- Be2CuCsF8 [No. 148]: DFT-r2SCAN m_h* (ab plane) 6.4 m0, effective hole mass along the crystallographic c axis 5.5 m0
- U3Rb2Po6 [No. 12]: r2SCAN+rVV10 density of states at the Fermi energy 0.43 per eV per atom